Calculated properties

DFT-r2SCAN gives the (310) surface of Rh4Hf3Te4 [P-43m] an ionization potential of 4.06 eV. r2SCAN+rVV10 predicts that the Al3SbP2 (110) surface [Cmc21] has an ionization potential of 5.73 eV. DFT-r2SCAN gives the MgSi2O5 (010) surface [Pbam] an ionization potential of 8.07 eV. DFT-r2SCAN predicts that the cristobalite-type boron phosphate (100) surface has an ionization potential of 9.24 eV. DFT-r2SCAN predicts that the RbYTi2O6 (001) surface [P4/mmm] has an ionization potential of 4.38 eV. r2SCAN+U+rVV10 predicts that the NbVO5 (001) surface [P4/n] has an ionization potential of 9.07 eV. DFT-r2SCAN predicts that the ordered Ga0.5Al0.5F3 (110) surface [Fm-3m] has an ionization potential of 10.77 eV. DFT-r2SCAN gives the (001) face of sodium calcium pyrophosphate (Na2CaP2O7) [P-1] an ionization potential of 6.39 eV. DFT-r2SCAN predicts that the tetragonal lanthanum vanadate (100) surface has an ionization potential of 7.24 eV. DFT-r2SCAN predicts that the (010) surface of Cs2NaYBr6 [P21/c] has an ionization potential of 6.77 eV. r2SCAN+rVV10 gives the Cd6ZnSb2Te4 (10-6) surface [C2] an ionization potential of 5.07 eV. r2SCAN+U+rVV10 predicts that the TlCu3O4 (001) surface [P4/mmm] has an ionization potential of 4.88 eV. r2SCAN+U+rVV10 gives the (0001) surface of Tl2Cu3SnO6 [P-3m1] an ionization potential of 5.02 eV. r2SCAN+rVV10 gives the (10-17) surface of (SF6)(F2) [R-3] an ionization potential of 9.25 eV. DFT-r2SCAN gives the CaMn2P2 (10-11) surface [P-3m1] an ionization potential of 3.90 eV. r2SCAN+rVV10 gives the Cd7Sb2Te4 (106) surface [C2/c] an ionization potential of 5.04 eV. r2SCAN+rVV10 predicts that the Zn2InNbN4 (001) surface [I-42m] has an ionization potential of 5.00 eV. DFT-r2SCAN gives the (102) surface of ZnAl2GeAs4 [I-42m] an ionization potential of 5.36 eV. r2SCAN+rVV10 predicts that the Sb2Te (0001) surface [R-3m] has an ionization potential of 4.50 eV. DFT-r2SCAN gives the (01-12) surface of DyPaO4 [R-3m] (remark: 4f levels left out) an ionization potential of 6.71 eV. DFT-r2SCAN predicts that the Cu2SiO3 (110) surface [P-42m] has an ionization potential of 5.33 eV. DFT-r2SCAN predicts that the (12-1) surface of ScInAl2O6 [P21/m] has an ionization potential of 6.80 eV. r2SCAN+rVV10 predicts that the Y3ScO4(O2)2 (001) surface [C2/m] has an ionization potential of 5.58 eV. DFT-r2SCAN gives the BiInO4 (111) surface [P2/c] an ionization potential of 6.15 eV. DFT-PBEsol gives the Ag2Mg2AlV3O12 (010) surface [Cc] an ionization potential of 5.91 eV. DFT-r2SCAN predicts that the (21-31) face of sodium molybdate (Na2MoO4) [R-3] has an ionization potential of 6.54 eV. DFT-r2SCAN gives the orthorhombic yttrium tungstate (100) surface an ionization potential of 8.17 eV. r2SCAN+rVV10 gives the Cs2TeF4 (100) surface [P4/mmm] an ionization potential of 2.39 eV. r2SCAN+rVV10 predicts that the AcNbO4 (110) surface [P21/c] has an ionization potential of 7.09 eV. r2SCAN+rVV10 predicts that the (001) surface of CdInCl3 [Pnma] has an ionization potential of 6.04 eV. DFT-r2SCAN gives the olivine-type Ca2SnS4 (112) surface an ionization potential of 5.68 eV. DFT-r2SCAN gives the MgAl2GeAs4 (102) surface [I-42m] an ionization potential of 5.45 eV.